DFT results

Within PBEsol + transition-state theory with r2SCAN vibrations, a silicon self-interstitial in CaSi2 in R-3m, No. 166 (remark: the same calculation in r2SCAN missed its lab check on diffusion in compounds; the barrier is too low for transition-state theory) is found to have a log10 of the defect's own diffusion coefficient in cm²/s at 300 °C (in the basal plane) of -2.6.

P on O's site in alpha-quartz GeO2 in P3121 was studied in r2SCAN meta-GGA, where its local moment on the P atom (charge +4, in its PAW sphere) equals 0.24 μB and its local moment on the P atom (charge 0, in its PAW sphere) equals 0.39 μB.